Computed values

Formula & Space group & System & Method & Remark & Surface energy [J/m2] \\
\hline
Fe2GeSi & P4/mmm & (110) surface, 3.9 Å film & LDA & doubtful: it includes the strain energy of another functional's geometry & 1.8 \\
Al1 As1 In4 Sb4(100) surface & Imm2, #44 & d_slab = 9.0 Å & HSE06 & - & 0.5 \\